| Compound | System | Method | Remark | Result |
|---|---|---|---|---|
| Co at the [1-100](11-23) STGB in hcp Ru (tilt axis [1-100], boundary plane (11-23)) | one solute atom per 0.83 nm² | RPBE | only its sign in r2SCAN was checked against measurements | ΔW_sep per solute atom (Rice-Wang), solute at the most stable site of either fracture surface, negative for embrittlement -0.33 eV |
| H at the Mo Σ3 (112) symmetric tilt GB with [1-10] tilt axis (bcc) | one solute atom per 0.73 nm² | RPBE | only its sign in r2SCAN was checked against measurements | ΔW_sep per solute atom (Rice-Wang), solute at the most stable site of either fracture surface, negative for embrittlement -0.87 eV |
| Sc-doped Cu Σ5 (310)[001] symmetric tilt grain boundary (fcc) | one solute atom per 0.81 nm² | DFT-r2SCAN | only its sign was checked against measurements | ΔW_sep per solute atom (Rice-Wang), solute at the most stable site of either fracture surface, negative for embrittlement 0.73 eV; Δ(2γ_int), solute at its most stable site on either fracture surface 0.14 J m-2 |
| NiAl (CsCl prototype), Σ3 (111)[1-10] symmetric tilt grain boundary, W on Al site | one solute atom per 0.57 nm² | DFT-PBEsol | not checked against measurements | ΔW_sep per solute atom (Rice-Wang), solute at the most stable site of either fracture surface, negative for embrittlement 0.08 eV |